Within r²SCAN+rVV10, an inhibitor layer of bis(dimethylamino)dimethylsilane (bound by SiMe2(NMe2)2 + H* → SiC4H12N* + C2H7N) on Cu2O(100) with 5.6 bridging OH per nm² (a model of copper's native oxide) (1.43 nm² cell, 0.7 molecules per nm²) is found to have a fractional surface coverage by the molecules' van der Waals spheres of 0.30, a widest opening diameter of 8.7 Å and a mean molecular height above the surface, measured to the topmost atom of 3.9 Å. An inhibitor layer of aniline (bound by aniline → C6H6N* + H*) on amorphous HfO2 with no terminating surface groups (grafting density 0.8 molecules/nm², 1.19 nm² simulation cell) was studied in r²SCAN+rVV10 (remark: one patch of a glass that a learned potential made), where its fractional surface coverage by the molecules' van der Waals spheres equals 0.28, its widest opening diameter equals 8.8 Å and its mean molecular height above the surface, measured to the topmost atom equals 4.2 Å. Within r²SCAN+rVV10, an inhibitor layer of pentanenitrile (bound by BuCN → C5H8N* + ½ H2) on bare TiN(100) surface (grafting density 0.6 molecules/nm², 1.78 nm² simulation cell) is found to have a fractional surface coverage by the molecules' van der Waals spheres of 0.20, a widest opening diameter of 9.9 Å and a mean molecular height above the surface, measured to the topmost atom of 4.2 Å. Within r²SCAN+rVV10, an inhibitor layer of 3-hexyne (bound by hexyne + H* → C6H11*) on OH-covered wurtzite CoO(0001) (5.7 bridging OH/nm²) as a model for the native oxide on Co (grafting density 0.7 molecules/nm², 1.40 nm² simulation cell) (remark: this layer may not form) is found to have a fractional surface coverage by the molecules' van der Waals spheres of 0.27, a widest opening diameter of 8.0 Å and a mean molecular height above the surface, measured to the topmost atom of 3.1 Å. An inhibitor layer of benzoic acid (bound by PhCOOH + OH* → C7H5O2* + H2O) on amorphous Al2O3 with 7.2 OH per nm² (1.11 nm² cell, 0.9 molecules per nm²) was studied in r²SCAN+rVV10 (remark: one patch of a glass that a learned potential made; the slab has a lower form), where its fractional surface coverage by the molecules' van der Waals spheres equals 0.30, its widest opening diameter equals 7.6 Å and its mean molecular height above the surface, measured to the topmost atom equals 4.0 Å. Within r²SCAN+rVV10, an inhibitor layer of (dimethylamino)dimethyl(octyl)silane (bound by SiMe2(nOct)(NMe2) + H* → SiC10H23* + C2H7N) on amorphous SiO2 with 4.1 OH per nm² (1.45 nm² cell, 0.7 molecules per nm²) (remark: one patch of a glass that a learned potential made; the slab has a lower form) is found to have a fractional surface coverage by the molecules' van der Waals spheres of 0.48, a widest opening diameter of 6.3 Å and a mean molecular height above the surface, measured to the topmost atom of 3.7 Å. An inhibitor layer of benzotriazole (bound by benzotriazole → C6H5N3*) on clean molybdenum (110) surface (grafting density 0.7 molecules/nm², 1.54 nm² simulation cell) was studied in r²SCAN+rVV10 (remark: sensitive to the site), where its fractional surface coverage by the molecules' van der Waals spheres equals 0.29, its widest opening diameter equals 7.6 Å and its mean molecular height above the surface, measured to the topmost atom equals 2.9 Å. An inhibitor layer of butylphosphonic acid (bound by BuPO3H2 + OH* → PC4H10O3* + H2O) on amorphous TiO2 with 4.1 OH per nm² (1.46 nm² cell, 0.7 molecules per nm²) was studied in r²SCAN+rVV10 (remark: one patch of a glass that a learned potential made), where its fractional surface coverage by the molecules' van der Waals spheres equals 0.28, its widest opening diameter equals 7.9 Å and its mean molecular height above the surface, measured to the topmost atom equals 3.7 Å. Within r²SCAN+rVV10, an inhibitor layer of pinacolborane (bound by HBpin → BC6H12O2* + ½ H2) on clean copper (111) surface (grafting density 0.7 molecules/nm², 1.48 nm² simulation cell) is found to have a fractional surface coverage by the molecules' van der Waals spheres of 0.26, a widest opening diameter of 7.9 Å and a mean molecular height above the surface, measured to the topmost atom of 5.9 Å. An inhibitor layer of ethanol (bound by EtOH + OH* → C2H5O* + H2O) on hydroxylated monoclinic ZrO2(-111) facet bearing 4.5 bridging OH groups per square nanometer (grafting density 0.8 molecules/nm², 1.33 nm² simulation cell) was studied in r²SCAN+rVV10, where its fractional surface coverage by the molecules' van der Waals spheres equals 0.13, its widest opening diameter equals 9.6 Å and its mean molecular height above the surface, measured to the topmost atom equals 2.8 Å. An inhibitor layer of ethanol (bound by EtOH → C2H5O* + H*) on bare C54-TiSi2(001) slab (grafting density 0.6 molecules/nm², 1.57 nm² simulation cell) was studied in r²SCAN+rVV10 (remark: the slab has a lower form), where its fractional surface coverage by the molecules' van der Waals spheres equals 0.14, its widest opening diameter equals 10.9 Å and its mean molecular height above the surface, measured to the topmost atom equals 4.8 Å. Within r²SCAN+rVV10, an inhibitor layer of N,N-dimethylaniline (bound by PhNMe2 → C8H10N* + ½ H2) on clean tungsten (110) surface (grafting density 0.7 molecules/nm², 1.48 nm² simulation cell) is found to have a fractional surface coverage by the molecules' van der Waals spheres of 0.33, a widest opening diameter of 7.1 Å and a mean molecular height above the surface, measured to the topmost atom of 4.2 Å. Within r²SCAN+rVV10, an inhibitor layer of butanethiol (bound by BuSH + OH* → C4H9S* + H2O) on model Ru native oxide: disordered RuO2 overlayer on Ru(0001), 3.8 OH per nm² (grafting density 0.6 molecules/nm², 1.57 nm² simulation cell) (remark: one patch of a glass that a learned potential made; sensitive to the site) is found to have a fractional surface coverage by the molecules' van der Waals spheres of 0.20, a widest opening diameter of 9.2 Å and a mean molecular height above the surface, measured to the topmost atom of 3.3 Å.